{"compound": "WGaBr6", "space_group": "#216", "method": "WC", "V/N [Å3/atom]": 31}
{"compound": "Sr2MgNbO6", "space_group": "#12", "method": "r2SCAN", "V/N [Å3/atom]": 13}
{"compound": "In4B3P3As4", "space_group": "#160", "system": "at 4.5 GPa", "method": "r2SCAN", "V/N [Å3/atom]": 20}
{"compound": "PtCoO2 delafossite", "method": "HSE06", "V/N [Å3/atom]": 10}